First-principles data

Task: estimate the harmonic transition-state theory on optB88-vdW//rev-vdW-DF2 result for the reaction MoO2(acac)2* → MoO2(acac)* + acac* on Mo(110) precovered with 14.3 Zn per nm² (1.75 nm² cell, acac: acetylacetonate) (remark: the same calculation in rev-vdW-DF2 missed its lab check on clean surfaces' barriers; DFT didn't follow the whole path; may be too fast, as any rise to the separated fragments isn't counted).
Answer: base-10 logarithm of the forward reaction rate constant in s⁻¹ at 200 °C 2.8, base-10 logarithm of the forward reaction rate constant in s⁻¹ at 300 °C 4.7, base-10 logarithm of the forward reaction rate constant in s⁻¹ at 400 °C 6.0 and log₁₀ of the surface reaction probability per collision from the gas phase at 300 °C 0.0

Q: What does r²SCAN give for an O atom (bonded to 2 Ga and 1 Zn; 3.02 Å from the defect) at interstitial H (charge +1; as a hydroxyl; nearest metals Ga at 2.3 Å, Zn at 2.5 Å, Zn at 2.5 Å, Ga at 2.9 Å and Ga at 3.1 Å) in amorphous Ga-Zn oxide (Ga:Zn = 2:1) (remark: not checked against measurements; a learned potential made the glass; without the cell's charged background, about 0.2 eV higher per unit of positive charge; with the core hole its sign may differ)?
A: The ΔEB(O 1s, initial state) with respect to the pristine-film O average is 0.15 eV and the initial-state ΔBE(O 1s) vs. the same atom without the defect is 0.09 eV.

Q: What does r2SCAN+rVV10//rev-vdW-DF2 give for HCHO* → CH2* + O* on Ru(0001) precovered with 11.8 O/nm² (periodic surface cell of 1.02 square nanometres) (remark: not checked against measurements)?
A: The ΔrE for separately adsorbed species is -0.04 eV.

Task: estimate the HSE06 ΔSCF result for a Ga atom (bonded to 3 N at 1.97 to 2.10 Å and 1 Ga at 2.67 Å; 1.8 Å from the defect's centre; 3.9 Å into the GaN from the interface at the N face (000-1) of GaN) at an N vacancy (charge -1; 3.6 Å into the GaN from the interface at the N face (000-1) of GaN) in a stack of Al0.25Ga0.75N/GaN(0001) with the Al0.25Ga0.75N coherently strained to the substrate (remark: atoms' shifts narrowly missed their lab check; one small model of the interface; the alloy is an ordered stand-in).
Answer: Ga 2p core-level shift (CLS) referenced to the same atom in the defect-free cell -0.84 eV